Calculated properties

Ni3Fe [P4/nmm], (100) surface, 3.7 Å film by BLYP => net magnetization 1.26 μB per atom
Hg₂Zn₂Se₃Te [R3m, no. 160], V(Zn) (q = 0) (site 2 of 2), 32-atom cell, from the pure elements by MACE-MPA-0 (machine-learned potential) => defect formation energy 1.88 eV
ThNI, Br(I) in a sheet, 25% Br by HSE06 hybrid DFT => computed widest band gap in the vicinity of the Fermi level 3.948 eV, computed gap between the highest occupied and lowest unoccupied levels 3.948 eV
Y₃AgGa₁₂ [P4/mmm, no. 123], Ag(Y) (q = 0) (site 1 of 2), 32-atom cell, from the pure elements by PET-MAD-S 1.6 (machine-learned potential) => defect formation energy 3.13 eV
Sr₈Pd₅Au [I4̄, no. 82], Ca(Sr) (next to 1 Au and 2 Pd), 1 in 16 by r²SCAN+SOC (remark: doubtful: it includes the strain energy of another functional's geometry) => ΔE_sub -0.04 eV
HfW₃C₄ [C2/m, no. 12] by GGA-PBEsol => elastic Debye temperature θD 537.2 K
WPt₂Cu [P4/mmm, no. 123] by GGA-PBEsol (remark: without LO-TO splitting) => highest Γ-point phonon frequency 221 cm⁻¹
PdAg₂(001) surface [Pnma, no. 62], 18.1 Å film by r2SCAN meta-GGA => computed bandgap 0.00 eV
TaNi₄Ga(010) surface [C2/m, no. 12], 7.8 Å film by r2SCAN meta-GGA => average distance from each atom to its closest neighbor 2.477 angstrom, slab thickness between the outermost nuclei 6.366 angstrom, shortest nearest-neighbor distance 2.452 angstrom
TlIn₄I₅ [C2/m, no. 12], Hg(In) (site 2 of 2), 1 in 12 by HSE06 hybrid DFT => computed widest band gap in the vicinity of the Fermi level 1.630 eV, computed gap between the highest occupied and lowest unoccupied levels 0.000 eV
Hf₃SnO₈ [P2, no. 3], P(O) (site 1 of 4), 1 in 16 by r2SCAN meta-GGA => total spin magnetic moment of the cell 1 μ_B, largest atomic spin magnetic moment 0.185 μ_B
Pt2AuAg8 [C2/m] by GGA-PBEsol => softest optical mode frequency at q = 0 (negative if unstable) 73.49 cm⁻¹
GaAl₅P₄As₂ [Cm, no. 8] by HSE06@PBE => computed widest band gap in the vicinity of the Fermi level 2.387 eV, computed gap between the highest occupied and lowest unoccupied levels 2.387 eV
Cd₂Hg₃ZnSe₆ [P3m1, no. 156] by r2SCAN meta-GGA => computed gap between the highest occupied and lowest unoccupied levels 0.081 eV
TaNbCl6Br2 [C2] by OFR2 (remark: doubtful) => harmonic mean of the directional hole effective masses 8.748 mₑ
Rb2SrSn2Se4 [C2/m], (010) surface, 6.3 Å film by GGA-PBEsol => conduction band minimum below the vacuum level 2.84 eV